Simulation summary

Mo(110) with its terrace covered by 3.6 Cl per nm², etch step *MoO2Cl + *Cl → MoO2Cl2(g) (the Mo is an adatom, and takes Cl from the terrace), lateral cell area of 1.12 nm²; r²SCAN+rVV10 (remark: not checked against measurements); activation barrier: 0.66 eV; reverse barrier (from an intermediate): 0.06 eV; overall barrier (largest rise from any state to a later one, desorption included): 6.01 eV
4H-SiC (space group P63mc), Sc on Si's site next to interstitial C, 4H polytype, charge -2, Cs symmetry; HSE06 at r²SCAN's lattice; bond length C-C (at the defect): 1.383 Å
gas-phase protonolysis TS for TaCl5 + HN(CH3)2 → Ta(N(CH3)2)Cl4 + HCl, singlet-state reaction; ωB97X-D3(BJ); Ta-Cl distance (breaking bond): 2.77 Å; Ta-Cl Mayer bond order (breaking bond): 0.40; H-N distance (breaking bond): 1.65 Å; H-N Mayer bond order (breaking bond): 0.13; Ta-N distance (forming bond): 2.04 Å; Ta-N Mayer bond order (forming bond): 0.96
AlH(CH3)Cl adsorbate on the Al/Rh-terminated RhAl(110) facet; r²SCAN+rVV10//rev-vdW-DF2 (remark: the same calculation in rev-vdW-DF2 missed its lab check); adsorption energy (negative if bound): -2.97 eV; formation energy (against Al(s), CH4(g), HCl(g) and H2(g)): -2.92 eV
GaN, H_N defect, 1×10²⁰ cm⁻³ neutral defects, hydrogen relaxed off-site into a vacancy–interstitial-like configuration; r²SCAN + T-matrix and Boltzmann transport (remark: this method missed its lab check); mean phonon-defect scattering rate (1 THz): 0.59 ns⁻¹; mean phonon-defect scattering rate (1.5 THz): 4.2 ns⁻¹; mean phonon-defect scattering rate (2 THz): 25 ns⁻¹; mean phonon-defect scattering rate (3 THz): 97 ns⁻¹; mean phonon-defect scattering rate (4 THz): 68 ns⁻¹; mean phonon-defect scattering rate (6 THz): 52 ns⁻¹
the reaction RuF3* → RuF2* + F* on Ru/Si-terminated CsCl-type RuSi(110); r²SCAN+rVV10//rev-vdW-DF2 (remark: the same calculation in rev-vdW-DF2 missed its lab check); activation barrier from the adsorbed reactant: 0.47 eV
6.25 cat.% Al + 6.25 cat.% Ga co-doped tetragonal Hf0.5Zr0.5O2 (P42/nmc) with compensating O vacancies on 3.12% of O sites, relaxed lattice parameters and positions (zero stress), one Hf14Zr14Al2Ga2O62 SQS, no configurational averaging; r²SCAN+rVV10 (remark: not checked against measurements; the tetragonal cell is distorted, and is tetragonal only on average); shortest edge of the pseudocubic cell: 5.034 Å; middle edge of the pseudocubic cell: 5.079 Å; longest edge of the pseudocubic cell: 5.206 Å
clean Ru(0001), MoO2Cl2 adsorbed on a full inhibitor layer of butanethiol (bound by BuSH → C4H9S* + ½ H2; 5.7 per nm²), lateral cell area: 1.57 nm²; transition-state theory on rev-vdW-DF2//r²SCAN+rVV10 (remark: not checked against measurements; it binds more strongly between the inhibitors; rates may be too high at low temperature; with estimated vibrations); log10 of the rate constant of molecular desorption in s⁻¹ (250 °C): 12.3